Crystal; Space group; Method; Remark; Highest zone-center phonon [cm⁻¹]
CsF₅Sr₂; I4/mmm; PBEsol; without LO-TO splitting; 367